Computed values

formula	symmetry	system	method	remark	result
Si (silicon)	Fd-3m	decohesion at a (100) layer of indium atoms substituting for silicon, 1.69 In per nm² or 1 per 4 primitive cells of the plane, neutral cell, cut between atomic planes 1.36 Å apart, with In on the relaxed surface after cleaving	DFT-r2SCAN	-	Bader charge on In 0.43 e; shortest indium-silicon distance 2.597 Å; In height above the topmost host atom -0.37 Å; local magnetic moment on In 0.01 Bohr magnetons
one In atom on free-standing monolayer 1H-MoS2 with one Mo vacancy	-	where it lands	r2SCAN+rVV10	-	Bader charge of In 0.74 e; m$_{Hirshfeld}$(In) 0.01 Bohr magnetons; total magnetisation 1 Bohr magnetons; r$_{min}$(In–S) 2.71 Å
one indium atom on free-standing graphene with a double vacancy whose 4 edge atoms are replaced by oxygen	-	where it lands	r2SCAN+rVV10	-	Bader charge of In 0.86 e; r$_{min}$(In–O) 2.55 Å
excess In atom in non-crystalline InGaZnO$_{4}$	-	charge +3, mean over cells' lowest sites	DFT-r2SCAN	a learned potential made the glass	Bader charge of In 1.93 e; total magnetisation 0 Bohr magnetons
adsorbate-free Mo(110)	-	In atom (bonded to 4 Mo of the surface) of reacted InCl3 (split into In (on Mo) and 3 × Cl (on Mo)), coverage 0.89 per nm²	r2SCAN on r2SCAN+rVV10 geometries	other products may be lower	Q$_{Bader}$ of In (ground state) 0.06 e; final-state partial charge on In from Bader analysis, including the charge of the core hole -0.05 e; change in adsorbate Bader electron population from the ground state to the core-hole state (overestimates electron transfer) 1.09
bixbyite In2O3	Ia-3	F on O's site next to N on O's site, charge 0	DFT-r2SCAN	-	Bader effective charge of an individual In atom at a distance of 3.2 Å from the defect center 1.94 e; Bader effective charge of an individual In atom at a distance of 3.3 Å from the defect center 1.95 e; Bader effective charge of an individual O atom at a distance of 4.0 Å from the defect center -1.28 e; Bader effective charge of an individual O atom at a distance of 4.3 Å from the defect center -1.29 e
InGaZnO4	P2/m	interstitial In, Ga and Zn ordered in rows, charge +3, on the In site with 6 O at 2.17 to 2.23 Å, atom: In with 5 O at 2.03 to 2.20 Å and 1 Zn at 2.90 Å, part of the defect	DFT-r2SCAN	-	QTAIM atomic charge of In in the ground state 1.89 e
CuAu-type In$_{0.5}$Ga$_{0.5}$As	-	$\mathrm{Zr_{Ga}}$, In and Ga in alternate (001) planes (the real alloy is mostly random), charge +1, atom: In with 4 As at 2.62 to 2.65 Å, 4.2 Å from the defect	DFT-r2SCAN	-	QTAIM atomic charge of In in the ground state 0.71 e; In Bader charge variation ΔQ with respect to the perfect lattice 0.00 e